Simulation summary

## Ca₁₅GeN₃₂Si₁₆ (P1)
r2SCAN+rVV10 results
hole self-trapping energy: 0.65 eV
depth of the self-trapped hole's level: 1.49 eV

## CaAl2Se4 (I-4)
r2SCAN+rVV10 results
hole self-trapping energy: 0.40 eV
depth of the self-trapped hole's level: 1.12 eV

## NH4AgZn2F6 (Pmn21)
r²SCAN results
hole self-trapping energy: 1.75 eV
depth of the self-trapped hole's level: 3.58 eV

## BiSc2SbO6 (R3)
r²SCAN results
hole self-trapping energy: 0.71 eV
depth of the self-trapped hole's level: 1.60 eV